Simulation summary

Q: What does rev-vdW-DF2 give for the dissociation of adsorbed C2H2 into 2 adsorbed CH on Rh(111) with 3.0 preadsorbed CHC per nm² (supercell area of 1.01 nm²) (remark: not checked against measurements)?
A: The reaction energy for separately adsorbed reactants and products is -0.32 eV.

Q: What does r2SCAN+rVV10//rev-vdW-DF2 give for the surface reaction CHCHCC(ads) → CHCHC(ads) + C(ads) on Mo/N-terminated β-Mo2N(001) (remark: not checked against measurements)?
A: The reaction energy for separately adsorbed reactants and products is -0.17 eV.

Q: What does RPBE//rev-vdW-DF2 give for dissociation of adsorbed AlBr2Cl into AlBr2* and Cl* on Al-terminated Al3Ti(110) (remark: this method puts whole depositions too far uphill)?
A: The reaction energy for separately adsorbed reactants and products is 0.07 eV.

Q: What does r2SCAN on r2SCAN+rVV10 geometries give for the reaction Al-N + HCl → Al-Cl + H-N of one molecule with one Al-N bond in vitreous AlN (arithmetic mean across 3 typical bonds) (remark: the same calculation in r2SCAN+rVV10 missed its lab check on reaction energies; a learned potential made the glass; the search is unsure in glasses with a metal; at some sites the attacked bond doesn't fully break)?
A: The net reaction energy E_rxn (reference: molecule in vacuum and empty glass matrix, negative values favorable) is 2.75 eV.